Bi2SeTe2, sheet, bilayer, one layer rotated by 180°, Te directly above Te
functional: HSE06@PBE
calculated band gap Eg: 1.02 eV

ordered Al0.5In0.25Ga0.25P0.5As0.5 in P3m1, (3,3) superlattice
functional: GGA-PBEsol
calculated band gap Eg: 0.69 eV

YOCl in P4/nmm
functional: HSE06@PBE
calculated band gap Eg: 6.44 eV

ordered In0.5Al0.5Sb0.25As0.25P0.5 in Pmm2, (3,3) superlattice
functional: HSE06@PBE
calculated band gap Eg: 0.95 eV

AlVO4 in P63mc
functional: HSE
calculated band gap Eg: 4.82 eV

SrEuSi4 in I-4m2
functional: GGA-PBEsol
calculated band gap Eg: 0.00 eV

VMoSSeTe2 in P3m1, 1 + 1 superlattice
functional: GGA-PBE
calculated band gap Eg: 0.00 eV

ordered Sn0.5Ge0.25Si0.25O2 in Cmmm
functional: PBE0
calculated band gap Eg: 4.16 eV

ordered Cs0.5K0.5AlF4 in P-4m2, (1,1) superlattice
functional: HSE06@PBE
calculated band gap Eg: 8.92 eV

TiMoSe4 in P-6m2
functional: r²SCAN
calculated band gap Eg: 0.00 eV

InSbSe2Te, sheet, bilayer, 180° twist, Te on top of Se
functional: DFT-LDA
remark: doubtful: the gap is so narrow that the bands may be crossed or inverted
calculated band gap Eg: 0.06 eV

ordered Hf0.5Zr0.5VSiGe in Pmm2, (2,2) superlattice
functional: rVV10
calculated band gap Eg: 0.00 eV